AuLaK2Te3 in P63/mmc was studied in DFT-PBE, where its total magnetic moment per atom equals 0.0 μB/atom.
Within DFT-r2SCAN, FeNa2O3 in C2/m is found to have a largest atomic magnetic moment of 2.96 μB, a net magnetization of 0.00 T and a lowest energy among non-FM spin configurations, referenced to FM of -125.6 meV per magnetic atom.
Within DFT-HSE06, rubidium hydroxide (RbOH) in Cmc21 is found to have a computed electronic band gap of 5.5 eV.
Within r2SCAN+rVV10, AcBi2O4I in P4/mmm is found to have an average volume per atom of 20 Å³/atom.
lithium iron arsenide (LiFeAs) in P-62m was studied in DFT-r2SCAN, where its formation energy from the elements equals -0.4 eV per atom.
Pt2BiTe3 in P3m1 was studied in optB86b-vdW, where its crystal density equals 10.65 g/cm³, its formation energy ΔE_cp relative to the most competing phases equals -2 meV/atom and its DOS(E_F) equals 0.30 per eV per atom.
Within LDA against the same mixture, Ir3Si in I4/mcm (compare: mixture) is found to have a LDA energy relative to the mixture of competing phases of 2 meV/atom.
Within DFT-r2SCAN, ScCN2Br in Pmma is found to have a bulk modulus B of 35 GPa.
ZnNaAs in P63/mmc was studied in DFT-HSE06, where its computed electronic band gap equals 1.3 eV.
Within DFT-r2SCAN, RuKO3 in Pm-3m is found to have a largest atomic magnetic moment of 1.22 μB, a net magnetization of 0.00 T and a lowest energy among non-FM spin configurations, referenced to FM of -209 meV per magnetic atom.
In experiments on Be3P2 (cubic, Ia-3), the density is 2.24 g/cm³ (298 K). beryllium phosphide (Be3P2) in I-42d was studied in DFT-r2SCAN, where its crystal density equals 2.25 g/cm³, its formation energy ΔE_cp relative to the most competing phases equals -93 meV/atom and its cohesive energy E_c equals 3.97 eV per atom.
Within DFT-r2SCAN, Rh2FeAl in Fm-3m is found to have a crystal density of 8.99 g/cm³, a cohesive energy E_c of 5.51 eV per atom and a DOS(E_F) of 0.949 per eV per atom.
Within r2SCAN+rVV10, potassium germanium trichloride (KGeCl3) in P212121 is found to have a crystal density of 2.61 g/cm³, a formation energy ΔE_cp relative to the most competing phases of 15 meV/atom and a cohesive energy E_c of 3.31 eV per atom.
Within DFT-r2SCAN, TaNF in Pmmn is found to have a formation energy from the elements of -2.0 eV per atom.
PbKIO6 in P312 was studied in DFT-r2SCAN, where its total magnetic moment per atom equals 0.0 μB/atom.
Be2CaSb2 in P-3m1 was studied in r2SCAN+rVV10, where its total magnetic moment per atom equals 0.0 μB/atom.
Within DFT-PBE, CaY2As2Br2 in R-3m is found to have a formation energy from the elements of -1.6 eV per atom.
WNbRbO6 in Ima2 was studied in DFT-r2SCAN, where its total magnetic moment per atom equals 0.0 μB/atom.
Within r2SCAN+U, Mn3F8 in P-1 is found to have a crystal density of 3.56 g/cm³ and a formation energy ΔE_cp relative to the most competing phases of 13 meV/atom.
Within DFT-r2SCAN, Zn3MgS4 in P-43m is found to have a r2SCAN electronic dielectric constant of 4.97.
VMnLi2O4 in Pc was studied in r2SCAN+U, where its computed E_g^dir equals 1.14 eV.
Within r2SCAN+rVV10, NaCl·H2O in Pmma is found to have a G-modulus of 11 GPa and an E-modulus of 29 GPa.
CaSrLi2F6 in R3 was studied in DFT-HSE06, where its computed electronic band gap equals 9.4 eV.
Zn5K3Cs2As5 in P-6m2 was studied in DFT-HSE06, where its computed electronic band gap equals 1.2 eV.